Task: estimate the DD-PBE0 on HSE06 geometries result for a N substitutional on O (N(O)) in alpha-Al2O3 (charge +2, spin 1/2, about C1 symmetry, nucleus: Al with 5 O at 1.83 to 1.96 Å and 1 N at 2.11 Å, 2.11 Å from the atom with the most spin).
Answer: quadrupole coupling eQVzz/h of ²⁷Al 5.10 MHz and net spin on the atom (in its Voronoi cell) 0.004 electrons